crystal; space group; method; shear modulus G [GPa]; Young's modulus of elasticity [GPa]; experimental value
Cs4 Li4 Rb1 Te4; I4/mmm, no. 139; r²SCAN+rVV10; 8; 19; -
Au5 C3 Ti4; P6₃/mmc, no. 194; r2SCAN; 68; 181; -
Al1 B4 N2 Ti3; P6₃/mmc, no. 194; r2SCAN; 237; 548; -
Ba1 Pb1 S2; C2/c, no. 15; r²SCAN+rVV10; 19; 50; -
Bi3 La2 Ni1 S1 Y2; R3m, no. 160; r²SCAN+rVV10; 40; 101; -
Hf2 S3 Te1; P-3m1, no. 164; r²SCAN+rVV10; 23; 55; -
Al1 Cu1 Pt4; Cm, no. 8; r2SCAN; 73; 198; -
Ag2 Ba1 Ge1 S4; P3₁21, no. 152; r²SCAN+rVV10; 18; 49; -
Ni4 Sm1 Sn2; I4/mcm, no. 140; r2SCAN; 33; 92; -
Al7 F1 Mn1 Nb8 O31; P1, no. 1; r2SCAN; 72; 190; -
La1 O1; P-3m1, no. 164; r²SCAN+rVV10; 27; 70; -
Ac4 As1 Ga2 N5; C2/c, no. 15; r²SCAN+rVV10; 39; 104; -
Ge23 Hg4; Pm-3n, no. 223; r²SCAN+rVV10; 49; 118; -
Ge1 Th1; P6₃/mmc, no. 194; r2SCAN; 43; 112; -
Ta2O5; Cmmm; r²SCAN+rVV10; 37; 98; Ta2O5 (phase not stated): shear modulus 58 GPa (effective C44 of textured sputtered film, surface acoustic waves), Young's modulus 140 GPa (deposited film)
F6 Sn1 Sr1; R-3, no. 148; r2SCAN; 25; 65; -